r2SCAN predicts that calcium cyanamide (CaCN2) in R-3m, rhombohedral (P = 6 GPa) (remark: doubtful) has an effective mass of electrons of 0.58 mₑ.

LDA gives calcite-type sodium nitrate (P = 7.5 GPa) an effective mass of electrons of 2.82 mₑ.